According to N12, InGa4P3Sb2 (Imm2) has a volume of 24.1 Å³ per atom.